With HSE06 hybrid DFT, we obtain for a (010)-oriented orthorhombic GdSr$_{2}$O$_{4}$ surface [Pbam] (10.0 Å thin film) (remark: doubtful) a calculated band gap E$_{g}$ of 0.6 eV.
Calculations on orthorhombic Cu$_{4}$Co$_{3}$Sc$_{2}$ [Fmmm] with PBEsol+DMFT yield a calculated band gap E$_{g}$ of 0.0 eV.
With BLYP, we obtain for a (100)-oriented tetragonal Bi$_{2}$PdLa surface [P4/nmm] (9.3 Å thin film) a calculated band gap E$_{g}$ of 0.0 eV.
Calculations on the (110) surface of DyCd [Pm-3m] (5.3 Å film) with PBEsol+SOC yield a calculated band gap E$_{g}$ of 0.0 eV.
With HSE06 hybrid DFT, we obtain for a (110)-oriented monoclinic PuK$_{2}$Cl$_{6}$ surface [C2/m] (11.7 Å thin film) a calculated band gap E$_{g}$ of 3.0 eV.
Calculations on a (100)-oriented orthorhombic SnNi$_{5}$ surface [Cmmm] (7.3 Å thin film) with BEEF-vdW yield a calculated band gap E$_{g}$ of 0.0 eV.
Calculations on a (100)-oriented perovskite sodium iron trifluoride surface (5.7 Å thin film) with HSE06 hybrid DFT yield a calculated band gap E$_{g}$ of 3.2 eV.
With HSE06 hybrid DFT, we obtain for a (11-20)-oriented hexagonal ordered Ba$_{0.5}$Ca$_{0.5}$S surface [P6$_{3}$/mmc] (4.2 Å thin film) a calculated band gap E$_{g}$ of 3.2 eV.
With vdW-DF2, we obtain for a (11-20)-oriented slab of CuKCl$_{2}$ (thickness: approx. 10 Å, indexing: ordered cell) a calculated band gap E$_{g}$ of 2.9 eV.
Calculations on a (110)-oriented monoclinic Sn$_{4}$Ni$_{2}$Co surface [C2/m] (7.6 Å thin film) with GGA-PBEsol yield a calculated band gap E$_{g}$ of 0.0 eV.
Calculations on a (11-20)-oriented hexagonal PtIrMg$_{4}$Si$_{2}$ surface [P-6m2] (10.5 Å thin film) with HSE06 hybrid DFT yield a calculated band gap E$_{g}$ of 0.0 eV.
With HSE06 hybrid DFT, we obtain for Ca2AlGeAs [P21/m] a calculated band gap E$_{g}$ of 0.3 eV.
With HSE06 hybrid DFT, we obtain for orthorhombic GaMn$_{8}$Ge$_{3}$ [Amm2] a calculated band gap E$_{g}$ of 0.0 eV.
Calculations on a (110)-oriented tetragonal ordered Sr$_{0.5}$Ca$_{0.5}$Ag surface [P4/mmm] (8.0 Å thin film) with r2SCAN meta-GGA yield a calculated band gap E$_{g}$ of 0.0 eV.
Calculations on monoclinic arsenic trioxide (As$_{2}$O$_{3}$) [C2] with HSE06+D3(BJ) yield a calculated band gap E$_{g}$ of 4.5 eV. Measurements on As2O3 (phase not stated) find a band gap of 4.0 eV.
With sX-LDA, we obtain for a (010)-oriented monoclinic ordered Mg$_{0.5}$Cd$_{0.5}$S$_{0.75}$Se$_{0.25}$ surface [Cm] (10.3 Å thin film) a calculated band gap E$_{g}$ of 2.8 eV.
With GGA-PBEsol, we obtain for a (100)-oriented monoclinic Pt$_{7}$Mg$_{3}$ surface [C2/m] (20.8 Å thin film) a calculated band gap E$_{g}$ of 0.0 eV.
Calculations on a (100) film of CaAl2Se4 (about 7 Å thick (on the ordered crystal's own axes), with S for the outermost Se) with HSE06 hybrid DFT yield a calculated band gap E$_{g}$ of 4.2 eV.
Calculations on monoclinic AgKRbAs [P2$_{1}$/m] with r2SCAN meta-GGA yield a calculated band gap E$_{g}$ of 1.5 eV.
Calculations on a (010)-oriented orthorhombic MoW$_{2}$Ta surface [Immm] (4.5 Å thin film) with r2SCAN meta-GGA yield a calculated band gap E$_{g}$ of 0.0 eV.
With WC, we obtain for a (010)-oriented monoclinic ordered GeS$_{0.5}$Se$_{0.25}$Te$_{0.25}$ surface [P2$_{1}$/m] (5.9 Å thin film) a calculated band gap E$_{g}$ of 0.6 eV.
With HSE06+D3, we obtain for a sheet of CdAt2 [R-3m] (4 layers) a calculated band gap E$_{g}$ of 2.3 eV.
With DFT-LDA, we obtain for a (110)-oriented slab of GaAgAuSc (≈9-Å-thick layer) a calculated band gap E$_{g}$ of 0.0 eV.
With DFT-LDA, we obtain for the (110) surface of WMoAl2 [P4mm] (6.8 Å film) a calculated band gap E$_{g}$ of 0.0 eV.
With r2SCAN meta-GGA, we obtain for Be2SnSiAs4 [I-4] a calculated band gap E$_{g}$ of 1.0 eV.
With HISS+SOC, we obtain for a (11-20)-oriented trigonal VNb$_{2}$TaC$_{2}$ surface [P3m1] (6.1 Å thin film) a calculated band gap E$_{g}$ of 0.0 eV.
Calculations on a (11-20)-oriented rhombohedral BeK$_{4}$P$_{2}$ surface [R-3m] (8.3 Å thin film) with HSE06 hybrid DFT yield a calculated band gap E$_{g}$ of 0.8 eV.
With HSEsol, we obtain for the (010) surface of Sr3Al2Si2 [Immm] (9.5 Å film) a calculated band gap E$_{g}$ of 0.0 eV.
Calculations on a (010)-oriented slab of SnTa$_{5}$ (~14 Å slab cut parallel to {110} of the cubic parent structure, with Nb occupying the outermost Ta sites) with r2SCAN meta-GGA yield a calculated band gap E$_{g}$ of 0.0 eV.
Calculations on a (11-20)-oriented rhombohedral SnAu$_{2}$Sb surface [R-3m] (8.1 Å thin film) with GGA-PBEsol yield a calculated band gap E$_{g}$ of 0.0 eV.
With HSE06 hybrid DFT, we obtain for a (001)-oriented monoclinic Zn$_{3}$CuPt surface [C2/c] (4.3 Å thin film) a calculated band gap E$_{g}$ of 0.0 eV.
With HSEsol+SOC, we obtain for a (110)-oriented cubic MoW$_{2}$Nb surface [Fm-3m] (6.7 Å thin film) a calculated band gap E$_{g}$ of 0.0 eV.